First-principles data

Compound & Case & Theory & Remark & Areal density of contacts between zirconium in the film and oxygen in the electrode [per nm²] & Closest Zr(film)···O(electrode) contact [Å] & Mean interfacial bond length between film Zr and electrode O [Å] & Areal density of contacts between hafnium in the film and iridium in the electrode [per nm²] & Closest Hf(film)···Ir(electrode) contact [Å] & Mean interfacial bond length between film Hf and electrode Ir [Å] \\
\hline
ferroelectric Pca2_1 Hf0.5Zr0.5O2(001) film sandwiched between O-terminated IrO2(100) electrodes under short-circuit conditions & 8 cation planes thick, ordered alloy, rutile IrO2 strained to fit the film, abrupt single-domain model, polarization counted from cubic fluorite, with 1/2 O added and 1/2 H added for each outermost cation at its top interface, polarized away from the top interface, at the interface that the polarization points away from & r2SCAN+rVV10 & not checked against measurements; the film reconstructed here & 2.5 & 2.30 & 2.45 & 6.3 & 2.97 & 3.54 \\